{"formula": "Hf₂NbC₂", "sg": "R3̄m, #166", "xc": "HSEsol", "density of states within about 0.2 eV of the Fermi level [states/eV per atom]": 0.586}
{"formula": "Pt₃SSe₂Te₃", "sg": "P3m1, #156", "case": "+3% uniaxial strain parallel to [11̄00]", "xc": "r2SCAN+rVV10", "remark": "doubtful", "density of states within about 0.2 eV of the Fermi level [states/eV per atom]": 0.300}
{"formula": "In₃BN₂P₂", "sg": "P4̄m2, #115", "case": "(001) in-plane biaxial strain of -0.75%", "xc": "TM", "density of states within about 0.2 eV of the Fermi level [states/eV per atom]": 0.128, "energy relative to the unstrained cell [meV/atom]": 1.019, "mean in-plane stress, positive in tension [GPa]": -1.108}
{"formula": "MoAl", "sg": "Cmcm", "xc": "r2SCAN", "density of states within about 0.2 eV of the Fermi level [states/eV per atom]": 0.684, "mean Fermi velocity [10⁵ m/s]": 3.678, "Drude plasma energy (mean over directions) [eV]": 4.510, "resistivity times mean free path, ρλ (mean over directions) [10⁻¹⁶ Ω m²]": 11.10}